DFT results

When $\mathrm{Y_{Zr}}$ in HfZrO$_{4}$ in Pc, monoclinic (N↑ − N↓ equivalent to 2 μB at q = +1 and 1 μB at q = 0) is calculated with DD-r²SCAN + one-dimensional multiphonon theory with HSE06 coupling (remark: the same atoms are lower as another defect; the host also self-traps holes; from an extrapolated curve; near or past the s-wave limit, so it only shows fast capture; such values missed their lab check badly, and real capture can be far faster), the direct multiphonon capture cross-section at 300 K (hole capture at charge 0) is 2.2e-14 cm².